HSE gives V_O defect in the interface region of a-Al2O3 on a-SiO2 (z = 3.2 Å into a-Al2O3 (z = 0 at interface 2), bonding neighbors: 3 Al) (remark: one site in one model; a metastable level; not converged with the cell's size; an unsure charge correction; a lower structure may be missing; this method missed its lab check; includes rebonding) a Franck–Condon (vertical) transition level from charge +1 to +2, above Ev of a-Al2O3 of 1.32 eV, a relaxation energy after the vertical transition from charge +1 to +2 of 2.83 eV and an offset ΔQ of the potential energy minima in the configuration coordinate diagram, +2/+1 of 10.2 amu^½ Å.